DFT results

According to AM05, a (11-20)-oriented Pt2SnBi surface (P-6m2, No. 187) (film thickness 4.2 Å) (remark: doubtful: it includes the strain energy of another functional's geometry) has an E_surf of 0.75 J/m^2.
At the HSEsol level, the (100) surface of Mg6AgAl (I4/mmm) (11.2 Å film) (remark: doubtful: it includes the strain energy of another functional's geometry) shows an E_surf of 0.83 J/m^2.
According to r2SCAN meta-GGA, a (110)-oriented ordered NbW0.5Mo0.5 surface (F-43m, No. 216) (film thickness 4.5 Å) has an E_surf of 2.68 J/m^2.
According to DFT (PBEsol), a (0001)-oriented rhombohedral DyOF surface (film thickness 6.3 Å) has an E_surf of 1.14 J/m^2.
At the DFT (PBEsol) level, a (001)-oriented β-FeB surface (Pnma, No. 62) (film thickness 5.9 Å) shows an E_surf of 3.23 J/m^2.
According to SevenNet-0+D3(BJ) (machine-learned potential), a (010)-oriented In3As2Sb surface (Cmc2_1, No. 36) (film thickness 11.4 Å) has an E_surf of 0.58 J/m^2.
According to PET-OMat-S (machine-learned potential), a (11-20)-oriented Ca2Ni3CuSi2 surface (P3m1, No. 156) (film thickness 7.9 Å) has an E_surf of 1.31 J/m^2.
At the r2SCAN meta-GGA level, the (010) surface of MoPt2Ge3 (Pmc21) (9.3 Å film) shows an E_surf of 2.11 J/m^2.